Simulation summary

When C₅H₁₂Cl₂N₄OZn in P1̄ (at 6 GPa) is calculated with mTASK (remark: doubtful), the directional harmonic mean hole mass ⟨1/m_h*⟩⁻¹ is 3.279 m_e. We ran r²SCAN on PdAu₂ in C2/m (-2.4% [010] uniaxial strain) (remark: doubtful) and found that its E_strained − E_unstrained is 1.758 meV per atom. We ran MACE-MPA-0+D3(BJ) (machine-learned potential) on W₃S₂Se₂Te₂ in P3m1 (-1% biaxial strain parallel to (0001)) and found that its volume per atom is 21.0 Å^3/atom. We ran r²SCAN on CdTiP2O8 in C2/m and found that its formation energy is -2.56 eV/atom. When YHf₃N₄ in P6₃/mmc is calculated with HSE, the density of states N(E) averaged over approximately E_F ± 0.4 eV is 0.245 states/eV per atom, the G_H is 168.8 GPa, the Young's modulus E in the Hill approximation is 412.2 GPa, the elastic stiffness constant C11 is 465.8 GPa, the elastic stiffness constant C12 is 131.8 GPa and the elastic stiffness constant C13 is 140.0 GPa. We ran PET-OMAD-S (machine-learned potential) on ordered Sn₀.₅Si₂.₅C in Pmm2 and found that its lowest ω_opt(Γ) (< 0 if imaginary) is 54.18 cm-1. We ran GGA-PBEsol on double perovskite NaLa₂TaO₆ and found that its volume per atom is 13.7 Å^3/atom. When Pt₅Ni₄Ag in P4/mmm is calculated with PET-OMat-S (machine-learned potential), the lowest ω_opt(Γ) (< 0 if imaginary) is 36.80 cm-1. When V11Mo in Immm is calculated with GGA-PBEsol, the θ_D^el is 365.2 K. We ran WC on Co₆TiSi₄ in P6̄m2 (at 2 GPa) and found that its density of states N(E) averaged over approximately E_F ± 0.4 eV is 0.739 states/eV per atom. When Cs₂FeBrF₆ in I4/mmm (-1.2% [110] uniaxial strain) is calculated with r²SCAN, the ⟨ε_⊥⟩ is 0.195 %. We ran GGA-PBEsol on EuPd5 in P6/mmm (-0.5% biaxial strain in the (0001) plane) and found that its ε_⊥ (normal to the (0001) plane) is 0.408 %.